{"formula": "tetragonal cesium niobate", "sg": "P4mm, tetragonal", "xc": "r²SCAN", "remark": "without LO-TO splitting", "highest Γ-point phonon frequency [cm⁻¹]": 867}